formula; system; theory; result
gaseous Ni(CO)3(N2)⁺; doublet, cation of: tricarbonyl(dinitrogen)nickel; ωB97X-D3(BJ); "q_Hirshfeld(Ni) 0.20 e; Hirshfeld charge on each CO ligand 0.20 e; Hirshfeld charge on the dinitrogen ligand 0.19 e; Hirshfeld spin density on Ni 0.92; Hirshfeld α − β electron population per carbonyl ligand 0.02; Hirshfeld spin population on the dinitrogen ligand 0.02"
gaseous Ni(CO)2(CNMe)⁻; doublet, anion of: dicarbonyl(methyl isocyanide)nickel; ωB97X-D3(BJ); "q_Hirshfeld(Ni) -0.19 e; Hirshfeld charge on each CO ligand -0.23 e; Hirshfeld charge on the methyl isocyanide ligand -0.34 e; Hirshfeld spin density on Ni 0.07; Hirshfeld α − β electron population per carbonyl ligand 0.20; Hirshfeld spin population on the methyl isocyanide ligand 0.53"
gaseous Ni(CO)2(PF3); name: dicarbonyl(trifluorophosphine)nickel; ωB97X-D3(BJ); "q_Hirshfeld(Ni) -0.07 e; Hirshfeld charge on each CO ligand 0.01 e; sum of Hirshfeld atomic charges over the PF₃ ligand 0.06 e"